According to r²SCAN, Sr6RhPd2 in P21/c has a plasma frequency of 2.14 eV, an rms electron group velocity at EF of 3.26 ×10⁵ m/s, a product of electrical resistivity ρ and carrier mean free path λ of 37.5 ×10⁻¹⁶ Ω m², a ħω_p,min of 1.89 eV, a ħω_p (max) of 2.39 eV and a figure of merit ρλ along the optimal transport axis of 32.0 ×10⁻¹⁶ Ω m².